First-principles data

| formula | case | theory | remark | Ga 1s binding energy shift without final-state effects, relative to the Ga average in the defect-free film [eV] | Ga 1s binding energy shift in the initial-state approximation, relative to the same atom without the defect [eV] |
|---|---|---|---|---|---|
| amorphous Ga-Zn oxide (Ga:Zn = 5:1) | Ga atom (bonded to 5 O; 3.23 Å from the defect) at interstitial H (charge -1; as H on metal; nearest metals Ga at 1.7 Å, Zn at 1.7 Å, Ga at 3.0 Å, Ga at 3.1 Å and Ga at 3.2 Å) | r²SCAN | not checked against measurements; a learned potential made the glass; usually not the lowest form at this charge; includes a lasting rearrangement of the glass; without the cell's charged background, about 0.2 eV higher per unit of positive charge; with the core hole its sign may differ | -0.12 | 0.20 |